{"formula": "Ca3Ag4Al7", "sg": "#71", "xc": "DFT (r2SCAN)", "formation enthalpy [eV/atom]": -0.26}
{"formula": "NaInSi2O6 pyroxene", "xc": "DFT (r2SCAN)", "shear elastic modulus [GPa]": 57, "Young's modulus E [GPa]": 145}
{"formula": "tsumgallite (gallium oxide hydroxide)", "xc": "DFT (r2SCAN)", "shear elastic modulus [GPa]": 83, "Young's modulus E [GPa]": 207}
{"formula": "FeCo3Al2", "sg": "#164", "case": "double counting: fixed, bands: pbesol, kelvin: 600", "xc": "PBEsol+DMFT at 600 K with a fixed double counting", "spectral weight on magnetic ions normalised to the total at the poorer edge of the DMFT energy gap, assigned 0 if there is no gap or a broad band sets it [%]": 0.00}
{"formula": "NiV9O15", "sg": "P-1", "xc": "DFT (r2SCAN)", "shear elastic modulus [GPa]": 77, "Young's modulus E [GPa]": 208}
{"formula": "Mg3NbRh4", "sg": "#47", "case": "(011) facet", "xc": "DFT (r2SCAN)", "E_surf [J/m²]": 1.90}
{"formula": "GaNb3O9", "sg": "#15", "xc": "DFT (r2SCAN)", "average volume per atom [A^3/atom]": 15.9}
{"formula": "Li2ZnSnTe4", "sg": "#82", "xc": "r2SCAN+rVV10", "volumetric mass density [g/cm^3]": 4.75, "formation energy ΔE_cp relative to the most competing phases [meV per atom]": 2, "cohesive energy [eV/atom]": 2.95}
{"formula": "LiNi2O4", "sg": "#74", "xc": "r2SCAN+U", "volumetric mass density [g/cm^3]": 4.84, "formation energy ΔE_cp relative to the most competing phases [meV per atom]": -8}
{"formula": "D011 nickel trialuminide", "case": "(001) facet, no spin", "xc": "DFT (r2SCAN)", "E_surf [J/m²]": 1.43}
{"formula": "Ir3Sn7", "sg": "Im-3m", "xc": "DFT (r2SCAN)", "K_0 [GPa]": 129}
{"formula": "Ba2La4CuPtO10", "sg": "#65", "xc": "r2SCAN+U+rVV10", "remark": "the magnetic order is undecided", "highest magnetic moment on any atom [μB]": 0.63, "volume magnetization μ_0M [T]": 0.04, "FM stabilisation energy against the most favourable competing order [meV per magnetic atom]": 0.0}